Formula & Case & Method & Remark & ΔE$_{mix}$ vs. isostructural 2D Bi$_{2}$Sb$_{2}$S$_{3}$Te$_{3}$ and 2D Bi$_{2}$As$_{2}$S$_{3}$Te$_{3}$ [meV atom⁻¹] \\
\hline
Bi2SbAsS3Te3 & sheet & HSE06 hybrid DFT & doubtful: it includes the strain energy of another functional's geometry & 1.783 \\